{"formula": "second transition state in the aqueous oxidation of the Ge-Ge bond of GeH(OH)2-GeH3 (a cluster model of germanium) by HO2⁻", "case": "3 further explicit waters, etchant at 1 mol/L, multistep oxidation; at this point: Ge-O forms, Ge-Ge breaks, O-O breaks and H transfer", "xc": "ωB97M-V/SMD//B3LYP-D4", "remark": "probably too high, as this functional overestimates saddles with a long O-O bond", "Wiberg bond index of the Ge–Ge bond to the leaving group": 0.62, "net atomic charge of the germanium centre from intrinsic atomic orbitals [e]": 1.17, "IAO charge on the leaving Ge [e]": 0.25}
{"formula": "second transition state in the aqueous oxidation of the Ge-Ge bond of Ge(GeH3)3-GeH3 (a cluster model of germanium) by HO2⁻", "case": "3 further explicit waters, etchant at 1 mol/L, multistep oxidation; at this point: Ge-O forms and O-O breaks", "xc": "ωB97M-V/SMD//B3LYP-D4", "Wiberg bond index of the Ge–Ge bond to the leaving group": 0.21, "net atomic charge of the germanium centre from intrinsic atomic orbitals [e]": -0.31, "IAO charge on the leaving Ge [e]": 0.73, "Wiberg index of the developing Ge···O bond": 0.14}
{"formula": "the second transition state in the aqueous cleavage of the Ge-Ge bond of Ge(SiH3)2(OH)-GeH3 (a cluster model of SiGe) by OH⁻", "case": "3 further explicit waters, etchant at 1 mol/L, associative path; at this point: Ge-Ge breaks", "xc": "ωB97M-V/SMD//B3LYP-D4", "Wiberg bond index of the Ge–Ge bond to the leaving group": 0.45, "net atomic charge of the germanium centre from intrinsic atomic orbitals [e]": 0.73, "IAO charge on the leaving Ge [e]": -0.18}
{"formula": "first intermediate in the aqueous cleavage of the Ge-Ge bond of Ge(SiH3)2(OH)-GeH3 (a cluster model of SiGe) by HF2⁻", "case": "3 further explicit waters, etchant at 1 mol/L, direct path with no adduct; at this point: with the bond broken and a new group on the center", "xc": "ωB97M-V/SMD//B3LYP-D4", "Wiberg bond index of the Ge–Ge bond to the leaving group": 0.05, "net atomic charge of the germanium centre from intrinsic atomic orbitals [e]": 0.86, "IAO charge on the leaving Ge [e]": -0.33, "new-bond Ge–F Wiberg index": 0.54}
{"formula": "intermediate in the aqueous oxidation of the Ge-Ge bond of Ge(GeH3)(SiH3)(OH)-GeH3 (a cluster model of SiGe) by H2O2", "case": "3 further explicit waters, etchant at 1 mol/L, multistep oxidation; at this point: adduct", "xc": "ωB97M-V/SMD//B3LYP-D4", "Wiberg bond index of the Ge–Ge bond to the leaving group": 0.95, "net atomic charge of the germanium centre from intrinsic atomic orbitals [e]": 0.43, "IAO charge on the leaving Ge [e]": 0.25}
{"formula": "the second transition state in the aqueous cleavage of the Ge-Ge bond of Ge(GeH3)(SiH3)(OH)-GeH3 (a cluster model of SiGe) by OH⁻", "case": "3 further explicit waters, etchant at 1 mol/L, associative path; at this point: Ge-Ge breaks", "xc": "ωB97M-V/SMD//B3LYP-D4", "Wiberg bond index of the Ge–Ge bond to the leaving group": 0.54, "net atomic charge of the germanium centre from intrinsic atomic orbitals [e]": 0.68, "IAO charge on the leaving Ge [e]": -0.14}
{"formula": "first transition state in the aqueous cleavage of the Ge-Ge bond of Ge(OGeH3)3-GeH3 (a cluster model of germanium under its native oxide) by water", "case": "3 further explicit waters, in pure water, associative path; at this point: Ge-O forms and 2 H transfers", "xc": "ωB97M-V/SMD//B3LYP-D4", "Wiberg bond index of the Ge–Ge bond to the leaving group": 0.89, "net atomic charge of the germanium centre from intrinsic atomic orbitals [e]": 1.31, "IAO charge on the leaving Ge [e]": 0.23, "Wiberg index of the developing Ge···O bond": 0.44}
{"formula": "the sixth transition state in the aqueous oxidation of the Ge-Ge bond of GeF3-GeH3 (a cluster model of germanium) by HO2⁻", "case": "3 further explicit waters, etchant at 1 mol/L, multistep oxidation; at this point: Ge-O forms, Ge-Ge breaks and Ge-O breaks", "xc": "ωB97M-V/SMD//B3LYP-D4", "Wiberg bond index of the Ge–Ge bond to the leaving group": 0.75, "net atomic charge of the germanium centre from intrinsic atomic orbitals [e]": 1.34, "IAO charge on the leaving Ge [e]": 0.44}
{"formula": "second transition state in the aqueous oxidation of the Ge-Ge bond of GeHF2-GeH3 (a cluster model of germanium) by peracetic acid", "case": "3 further explicit waters, etchant at 1 mol/L, multistep oxidation; at this point: 2 Ge-O bonds form, Ge-Ge breaks and O-O breaks", "xc": "ωB97M-V/SMD//B3LYP-D4", "Wiberg bond index of the Ge–Ge bond to the leaving group": 0.67, "net atomic charge of the germanium centre from intrinsic atomic orbitals [e]": 1.22, "IAO charge on the leaving Ge [e]": 0.27}
{"formula": "aqueous-phase Ge(GeH₃)F₂-GeH₃", "case": "before any attack on the bond shown by the dash", "xc": "ωB97M-V/SMD//B3LYP-D4", "Wiberg bond index of the Ge–Ge bond to the leaving group": 0.93, "net atomic charge of the germanium centre from intrinsic atomic orbitals [e]": 1.03, "IAO charge on the leaving Ge [e]": 0.29, "HOMO energy level (E_HOMO) [eV]": -9.364, "LUMO energy (may be a diffuse state) [eV]": 0.844}
{"formula": "second transition state in the aqueous cleavage of the Ge-Ge bond of Ge(GeH3)(OH)2-GeH3 (a cluster model of germanium) by OH⁻ with N(CH3)4⁺", "case": "3 further explicit waters, etchant at 1 mol/L, its parts already together, associative path; at this point: Ge-Ge breaks", "xc": "ωB97M-V/SMD//B3LYP-D4", "Wiberg bond index of the Ge–Ge bond to the leaving group": 0.20, "net atomic charge of the germanium centre from intrinsic atomic orbitals [e]": 1.28, "IAO charge on the leaving Ge [e]": -0.37}
{"formula": "first transition state in the aqueous cleavage of the Ge-Ge bond of Ge(GeH3)(OH)2-GeH3 (a cluster model of germanium) by NH3", "case": "3 further explicit waters, etchant at 1 mol/L, direct path with no adduct; at this point: Ge-N forms and Ge-Ge breaks", "xc": "ωB97M-V/SMD//B3LYP-D4", "Wiberg bond index of the Ge–Ge bond to the leaving group": 0.11, "net atomic charge of the germanium centre from intrinsic atomic orbitals [e]": 1.26, "IAO charge on the leaving Ge [e]": -0.40, "Wiberg index of the developing Ge···N bond": 0.58}
{"formula": "second transition state in the aqueous cleavage of the Ge-Ge bond of Ge(GeH3)(OH)2-GeH3 (a cluster model of germanium) by HF with H3O⁺", "case": "3 further explicit waters, etchant at 1 mol/L, its parts already together, associative path; at this point: Ge-Ge breaks and 2 H transfers", "xc": "ωB97M-V/SMD//B3LYP-D4", "Wiberg bond index of the Ge–Ge bond to the leaving group": 0.08, "net atomic charge of the germanium centre from intrinsic atomic orbitals [e]": 1.37, "IAO charge on the leaving Ge [e]": -0.37}
{"formula": "intermediate in the aqueous cleavage of the Ge-Ge bond of GeH(SiH3)2-GeH3 (a cluster model of SiGe) by HF2⁻", "case": "3 further explicit waters, etchant at 1 mol/L, direct path with no adduct; at this point: with the bond broken and a new group on the center", "xc": "ωB97M-V/SMD//B3LYP-D4", "Wiberg bond index of the Ge–Ge bond to the leaving group": 0.09, "net atomic charge of the germanium centre from intrinsic atomic orbitals [e]": 0.45, "IAO charge on the leaving Ge [e]": -0.30, "new-bond Ge–F Wiberg index": 0.45}